Formula, Space group, System, Method, Result
cubic BaSrPdAg, F4̄3m, "(110) facet, 10.8 Å film", r2SCAN meta-GGA, mean nearest-neighbour (NN) spacing 3.088 Å; slab thickness d between the centres of the outermost atoms 9.129 Å; shortest interatomic contact 3.015 Å
monoclinic In₂ZrF₆, C2/m, "(010) facet, 7.7 Å film", HSE06 hybrid DFT, mean nearest-neighbour (NN) spacing 2.084 Å; slab thickness d between the centres of the outermost atoms 6.314 Å; shortest interatomic contact 1.932 Å
HfTi2C2, R-3m, "(11-20) surface, 9.4 Å film", r2SCAN meta-GGA, mean nearest-neighbour (NN) spacing 2.083 Å; slab thickness d between the centres of the outermost atoms 7.784 Å; shortest interatomic contact 1.962 Å
rhombohedral TeSe₂, R3̄m, "2D slab, 2 layers", HSE06+D3, mean nearest-neighbour (NN) spacing 2.789 Å; out-of-plane distance between the outermost atoms 9.681 Å; mean interlayer distance 6.408 Å
hexagonal V₃Se₄, P6₃/m, "(0001) facet, 8.3 Å film", r2SCAN meta-GGA, mean nearest-neighbour (NN) spacing 2.473 Å; slab thickness d between the centres of the outermost atoms 8.230 Å; shortest interatomic contact 2.425 Å
tetragonal Ti₆CBi₂, I4/mmm, "(101) facet, 9.7 Å film", DFT (PBEsol), mean nearest-neighbour (NN) spacing 2.277 Å; slab thickness d between the centres of the outermost atoms 7.881 Å; shortest interatomic contact 2.042 Å
hexagonal ordered AgBr₀.₅I₀.₅, P6₃mc, "2D slab, 3 layers", r2SCAN+D3(BJ), mean nearest-neighbour (NN) spacing 2.773 Å; out-of-plane distance between the outermost atoms 18.27 Å; mean interlayer distance 7.103 Å
Nb₃WMo₂, -, "(010) slab, about 8 Å thick ({100} on the underlying tetragonal axes), with Cu for the outermost Mo", DFT (PBEsol), mean nearest-neighbour (NN) spacing 2.636 Å; out-of-plane distance between the outermost atoms 6.159 Å; minimum distance d_min from a substitution site to any atom in the rest of the slab 2.584 Å
InGa4P2As3, I-4m2, "(100) surface, 6.0 Å film", HSE06 hybrid DFT, mean nearest-neighbour (NN) spacing 2.427 Å; slab thickness d between the centres of the outermost atoms 4.484 Å; shortest interatomic contact 2.359 Å
orthorhombic Sr₂Pd₂Ga, Immm, "(100) facet, 6.5 Å film", r2SCAN meta-GGA, mean nearest-neighbour (NN) spacing 2.749 Å; slab thickness d between the centres of the outermost atoms 4.712 Å; shortest interatomic contact 2.470 Å
rhombohedral PdAu₂, R3̄m, "(112̄0) facet, 8.5 Å film", r2SCAN meta-GGA, mean nearest-neighbour (NN) spacing 2.746 Å; slab thickness d between the centres of the outermost atoms 7.041 Å; shortest interatomic contact 2.678 Å
tetragonal ZrGaSe, P4/nmm, "(100) facet, 5.5 Å film", r2SCAN meta-GGA, mean nearest-neighbour (NN) spacing 2.638 Å; slab thickness d between the centres of the outermost atoms 3.894 Å; shortest interatomic contact 2.551 Å